Calculated properties

Formula	Space group	System	Method	Remark	Average electron effective mass [mₑ]
Na$_2$ZnGeTe$_4$	I-4	-	HSE06	-	1.09
Mg$_3$SnSi$_2$O$_8$	C2/m	-2% biaxial strain in the (100) plane	PBEsol	-	2.06
Mg4SSe3	Amm2	+3.6% biaxial strain in the (001) plane, other dimensions held	GLLB-SC	-	0.25
HZn$_2$PS$_5$	P-1	-	r2SCAN	-	1.34
Hf2PdS6	P-1	-	rev-vdW-DF2	doubtful	0.43
TiSSe	I2$_1$2$_1$2$_1$	-	LDA	-	1.29
C$_4$H$_8$N$_2$O$_2$Se	P-1	-	r2SCAN+rVV10	doubtful: the cell may not be fully relaxed	3.78
C$_{14}$H$_8$Se$_2$	P2$_1$/c	+1% biaxial strain in the (100) plane	r2SCAN+rVV10	-	2.16
W3S2Se2Te2	P3m1	-	r2SCAN+D3(BJ)	-	0.62
LaHfSbO$_6$	P312	-	LDA	-	0.52
fergusonite lutetium niobate	-	-2% uniaxial strain along [010]	PBEsol	doubtful	1.56
CsTlVF$_2$Br$_4$	I-4m2	-	PBEsol	doubtful	8.91
MgSc$_2$SiSe$_6$	R-3	-	r2SCAN	doubtful	1.35
Rb$_2$GeClBr$_5$	I4mm	+2.4% biaxial strain in the (001) plane, other dimensions held	PBEsol+D3	-	0.49
Sr$_2$GeS$_3$	C2/c	on the lattice of Sr2SnS3	GLLB-SC	-	0.82
In3Al4P4As3	R3m	at 4.5 GPa	r2SCAN	-	0.35